Calculated properties

C15 Laves phase Pd2Ba [Fd-3m], neutral Pd-site vacancy, supercell of 24 atoms
functional: PBEsol
DOS near EF (about ±0.4 eV): 0.289 states/eV per atom

Ni6AlBi [Pmm2]
functional: AM05
DOS near EF (about ±0.4 eV): 0.833 states/eV per atom

LaB4C2 [Amm2], Hf substituting for La, 1 in 4
functional: TPSS
DOS near EF (about ±0.4 eV): 0.183 states/eV per atom

LaPd2Ga3 [P6/mmm], neutral Ga-on-Pd antisite, 36-atom cell
functional: r²SCAN
DOS near EF (about ±0.4 eV): 0.356 states/eV per atom

C15 Fe2Zr
functional: PBE
DOS near EF (about ±0.4 eV): 0.927 states/eV per atom
spin polarisation near the Fermi level: -14.38 %
maximum site-projected spin moment: 1.773 μ_B
expt.: ordered moment = 1.56 μB (MgCu2 type, for Fe)

Pt2Ni3PdFeMn [Amm2]
functional: PBE
DOS near EF (about ±0.4 eV): 0.818 states/eV per atom
spin polarisation near the Fermi level: -24.83 %
maximum site-projected spin moment: 3.608 μ_B

Pb2Ag5O6 [P-31m], Al substitutional on Pb, x_Al = 25%
functional: PBE
DOS near EF (about ±0.4 eV): 0.083 states/eV per atom

NbMoAl10 [R-3]
functional: PBE
DOS near EF (about ±0.4 eV): 0.235 states/eV per atom